We ran r2SCAN with HSE06's shift on amorphous As18Sb31Te10S41 (remark: a learned potential made the glass) and found that its refractive index at a wavelength of 1550 nm is 3.251.
We ran r2SCAN+rVV10 on amorphous Ge22Te78 (remark: a learned potential made the glass) and found that its mass density ρm is 5.432 g/cm^3, its Young's modulus of elasticity is 19.3 GPa, its mean coordination number ⟨r⟩ is 2.57, its average bond distance is 2.714 Å and its formation energy is 0.0769 eV per atom.
When amorphous Si0.69Ta0.31O1.789N0.244 is calculated with a learned potential, the ρ_mass is 3.858 g/cm^3, the atomic density is 65.58 atoms/nm³ and the average cation coordination is 4.321.
We ran r²SCAN on amorphous Ni78Hf22 (remark: a learned potential made the glass) and found that its mass density ρm is 11.17 g/cm^3, its mean coordination number ⟨r⟩ is 12.0, its average bond distance is 2.597 Å and its formation energy is -0.281 eV per atom.
When amorphous (Ta2O5)0.76(Sc2O3)0.24 is calculated with r2SCAN+rVV10 (remark: a learned potential made the glass), the mass density ρm is 7.204 g/cm^3, the Young's modulus of elasticity is 101 GPa, the average cation CN is 5.91, the average bond distance is 2.011 Å and the formation energy is -3.18 eV per atom.
We ran r²SCAN on amorphous As50Sb14Se36 (remark: a learned potential made the glass) and found that its εs is 17.1.
When amorphous (SiO2)0.594(La2O3)0.143(ZrO2)0.263 is calculated with r2SCAN+rVV10 (remark: a learned potential made the glass), the mass density ρm is 4.168 g/cm^3, the Young's modulus of elasticity is 80.3 GPa, the average cation CN is 5.25, the average bond distance is 2.061 Å and the formation energy is -3.34 eV per atom.
We ran r2SCAN with HSE06's shift on amorphous (GeO2)0.942(Ga2O3)0.058 (remark: a learned potential made the glass) and found that its calculated Tauc optical gap is 4.50 eV and its refractive index at a wavelength of 633 nm is 1.660.
When amorphous As35Sb31Se34 is calculated with r2SCAN with HSE06's shift (remark: a learned potential made the glass), the refractive index at a wavelength of 1550 nm is 4.017.
When amorphous Si61C20N19 (at.%, 2.588 g/cm3) is calculated with r2SCAN with HSE06's shift (remark: a learned potential made the glass; this method failed a lab check: refractive index), the refractive index at a wavelength of 633 nm is 3.250.
We ran r2SCAN with HSE06's shift on amorphous Sb44Te17Se39 (remark: a learned potential made the glass; this method failed a lab check: Tauc gap, between like materials) and found that its calculated Tauc optical gap is 0.960 eV.
We ran r2SCAN with HSE06's shift on amorphous La0.54Zr0.32Si0.14O0.812N0.612 (remark: a learned potential made the glass) and found that its calculated Tauc optical gap is 3.20 eV and its refractive index at a wavelength of 633 nm is 2.331.
We ran r2SCAN with HSE06's shift on amorphous Al35Sn31In20Ga14 oxide (remark: a learned potential made the glass) and found that its refractive index at a wavelength of 633 nm is 1.910.
When amorphous (ZnO)0.19(TeO2)0.81 is calculated with r²SCAN (remark: a learned potential made the glass), the εs is 23.5.
When amorphous (Nb2O5)0.709(PbO)0.291 is calculated with r2SCAN with HSE06's shift (remark: a learned potential made the glass), the calculated Tauc optical gap is 4.07 eV.
We ran r²SCAN on amorphous B44C10H46 (at.%, 1.953 g/cm3) (remark: a learned potential made the glass) and found that its εs is 8.01.